## Ni7Sn (Fm-3m), at 1.5 GPa
PBEsol results
density of states within about 0.2 eV of the Fermi level: 1.410 states/eV per atom
spin polarisation near the Fermi level: -59.16 %
largest spin moment on one atom: 0.541 μB

## LiMgLa2Rh2Si4 (C222)
r2SCAN+rVV10 results
density of states within about 0.2 eV of the Fermi level: 0.588 states/eV per atom

## cubic Au₃Ir (Pm3̄m, #221)
HSE12s results
density of states within about 0.2 eV of the Fermi level: 0.602 states/eV per atom

## rhombohedral InRu₄Nb₃ (R3̄m, #166), under biaxial strain of -0.75% in the (0001) plane
HSE12s results
density of states within about 0.2 eV of the Fermi level: 0.607 states/eV per atom
energy relative to the unstrained cell: 2.319 meV/atom
mean in-plane stress, positive in tension: -3.324 GPa

## rhombohedral Be₂Cd₃Se₃Te₂ (R3m, #160), under 4 GPa
r2SCAN results
density of states within about 0.2 eV of the Fermi level: 0.195 states/eV per atom

## SrMgAg2In2 (P-3m1), +1% biaxial strain in the (0001) plane
HSE12s results
density of states within about 0.2 eV of the Fermi level: 0.392 states/eV per atom
mean in-plane stress, positive in tension: 1.205 GPa

## cubic VNbBr₆ (Fm3̄m, #225), under 3 GPa
vdW-DF results
density of states within about 0.2 eV of the Fermi level: 0.531 states/eV per atom
spin polarisation near the Fermi level: -69.17 %
largest spin moment on one atom: 2.537 μB

## tetragonal AuHf₃ (P4/mmm, #123)
OFR2 results
density of states within about 0.2 eV of the Fermi level: 0.792 states/eV per atom
mean Fermi velocity: 2.790 10⁵ m/s

## trigonal PtFe₂ (P3̄m1, #164), under 10 GPa
r2SCAN results
density of states within about 0.2 eV of the Fermi level: 0.965 states/eV per atom
spin polarisation near the Fermi level: -71.68 %
largest spin moment on one atom: 3.107 μB

## tetragonal Co₂UGe₂ (I4/mmm, #139)
PBEsol+SOC results
density of states within about 0.2 eV of the Fermi level: 1.556 states/eV per atom
largest spin moment on one atom: 1.164 μB
largest orbital moment on one atom, in size: 1.896 μB

## La3AuN3 (P4/mmm), +2.25% uniaxial strain along [100], other dimensions held
r2SCAN+SOC results
density of states within about 0.2 eV of the Fermi level: 0.259 states/eV per atom
energy relative to the unstrained cell: 5.607 meV/atom
uniaxial stress, positive in tension: 4.242 GPa

## rhombohedral Co₄MoTi₃ (R3̄m, #166)
PBEsol results
density of states within about 0.2 eV of the Fermi level: 1.056 states/eV per atom
spin polarisation near the Fermi level: 5.87 %
largest spin moment on one atom: 1.183 μB